compound & symmetry & case & functional & calculated direct gap E$_g$,dir [eV] \\
\hline
Cd$_2$TeSe & #8 & -3% uniaxial strain along [010] & HSE06@PBE & 1.031 \\
Zr$_3$S$_2$Se$_4$ & - & sheet & DFT-PBEsol & 1.164 \\